{"formula": "monoclinic ordered WGe0.5Si1.5", "sg": "Cm", "xc": "PBEsol+SOC", "density of states within about 0.2 eV of the Fermi level [states/eV per atom]": 0.109}
{"formula": "Mg5ZnS3Se3", "sg": "R3", "xc": "TASK", "hole mass (harmonic mean over directions) [m_e]": 0.826}
{"formula": "Pt3AuZn4", "sg": "P4/mmm", "xc": "GGA-PBEsol", "lowest optical phonon at the zone centre (negative if imaginary) [cm⁻¹]": 43.66, "resistivity from phonons at 300 K (in the basal plane) [μΩ cm]": 6.446, "resistivity from phonons at 300 K (along c) [μΩ cm]": 5.025, "electron-phonon coupling constant λ": 0.283, "electrons' mean free path at 300 K [nm]": 23.72}
{"formula": "trigonal Al2Sc4CN", "sg": "P-3m1", "xc": "mBEEF", "energy of formation [eV/atom]": -0.87}
{"formula": "trigonal ordered BeCd0.5Zn1.5Te3", "sg": "P3m1", "case": "shear strain of +3% between the [1-100] and [11-20] directions", "xc": "GGA-PBEsol", "remark": "doubtful", "mean electronic relative permittivity": 8.524, "long-wavelength refractive index (mean over directions)": 2.920}
{"formula": "rhombohedral MgCaAsCl", "sg": "R-3m", "xc": "PET-OMAD-S+D3(BJ) (machine-learned potential)", "bulk modulus [GPa]": 43}
{"formula": "monoclinic Ga2AlBSb3As", "sg": "Pm", "xc": "GGA-PBEsol", "longitudinal speed of sound in a polycrystal [km/s]": 4.612, "transverse speed of sound in a polycrystal [km/s]": 2.648, "elastic Debye temperature [K]": 302.8}
{"formula": "trigonal CrMgTeO6", "sg": "P312", "xc": "GGA-PBEsol", "remark": "without LO-TO splitting", "top optical phonon [cm-1]": 660}
{"formula": "monoclinic arsenic triselenide", "sg": "C2/m", "case": "[100] axis strained uniaxially by +3%", "xc": "HSE06+D3(BJ)", "computed band gap [eV]": 1.09, "expt.": "unstrained As2Se3 (amorphous): optical gap = 1.76 eV (300 K, liquid quenched)"}
{"formula": "orthorhombic AlZn2Ni3", "sg": "Cmmm", "xc": "GGA-PBEsol", "elastic Debye temperature [K]": 437.8}
{"formula": "MgZn5Se6", "sg": "Cm", "xc": "GGA-PBEsol", "energy of formation [eV/atom]": -0.75}
{"formula": "tetragonal Al2Ag2La", "sg": "I4/mmm", "case": "(110)-plane biaxial strain: -0.75%", "xc": "HSE", "remark": "without LO-TO splitting", "top optical phonon [cm-1]": 346}